Computed values

Rb2AgInCl6 (R-3) was studied in r2SCAN+rVV10, where its ΔH_f equals -1.70 eV/atom.